We ran r2SCAN+U on K3Ni2TaO6(10-1) surface (C2/m, #12) and found that its surface energy is 0.6 J/m2.

When the (100) surface of RhF3 (Pm-3m) is calculated with r²SCAN (remark: perhaps lowered by a distortion), the surface energy is 0.7 J/m2.